Computed values

Crystal; Space group; System; Theory; Result
Ni5Ba6O15; R32; Fe substituting for Ni (site 3 of 3), 1 of 5 replaced; GGA-PBEsol; calculated gap between the highest occupied and lowest unoccupied levels 0.000 eV
monteponite (CdO); -; Ta substituting for Cd, 1 of 16 replaced; N12; mean density of states in a window of roughly ±0.4 eV centred on E_F 0.094 states/eV per atom